Computed values

Task: estimate the ωB97M-V without VV10//ωB97X-D3(BJ) result for gaseous FeF2(CO)2 (name: dicarbonyldifluoroiron).
Answer: molecular dipole moment 3.61 D